DFT results

Crystal; Symmetry; System; Functional; Result
Ba2Cu(PO4)2(100) slab; C2/m, #12; terminated by half a layer of Cu, with O beneath, from the bulk band edges; r2SCAN meta-GGA; electron affinity (EA) 4.53 eV
Ba4O3; R-3m, #166; -; r²SCAN+rVV10; "monolayer strain on release from the crystal 0.0 %; center-to-center distance between adjacent layers in the bulk 13.53 angstrom; shortest interlayer contact 4.84 angstrom"
Y3SbTe2; Immm; (011) surface, ending in half a plane of Te over Y and Sb; r²SCAN+rVV10; E_vac − EF 3.62 eV
BiScTe3; R3m, #160; magnesium atom occupying a scandium lattice site (Mg_Sc), under the most favorable growth conditions for the defect; r²SCAN+rVV10 with HSE06 band edges; "formation energy (charge 0, Fermi level at VBM) 0.52 eV; formation energy (charge -1, Fermi level at VBM) 0.53 eV"